First-principles data

monoclinic ZnTeO4 (No. 13) (+3.6% biaxial strain parallel to (010), zero out-of-plane strain) was studied in DFT-PBEsol, where its calculated band gap equals 0.49 eV.

cubic AlAsO4 (No. 216) was studied in B3PW91, where its calculated band gap equals 6.43 eV.

tetragonal Sr2ScSbO6 (No. 87) (biaxially strained by +1.6% in the (110) plane) was studied in DFT-HSE06, where its calculated band gap equals 5.42 eV.

When CdS (P63mc) at ambient pressure is measured, the band gap is 2.42 eV (bulk). wurtzite CdS (at 3 gigapascals) was studied in DFT-r2SCAN, where its calculated band gap equals 1.73 eV.

orthorhombic WRuIrCo (No. 47) was studied in WC, where its calculated band gap equals 0.00 eV.

Within DFT-r2SCAN, hexagonal MgSn5 (No. 187) is found to have a calculated band gap of 0.00 eV.

rhombohedral ordered InTe0.5Se0.5 (No. 160) was studied in HSE06+D3(BJ), where its calculated band gap equals 0.79 eV.

tetragonal ScSi2TaO8 (No. 82) was studied in PBE0, where its calculated band gap equals 5.95 eV.

Within DFT-PBEsol, tetragonal Al4C2SSe (No. 82) (under +1.8% shear between [100] and [001]) is found to have a calculated band gap of 1.32 eV.

orthorhombic In2Ga3BP6 (No. 25) was studied in DD-PBE0+SOC, where its calculated band gap equals 0.93 eV.

Within DFT-PBEsol, Na3BiS4 (I-43m) is found to have a calculated band gap of 0.68 eV.

tetragonal AgCd2AlS4 (No. 121) was studied in DFT-HSE06, where its calculated band gap equals 2.48 eV.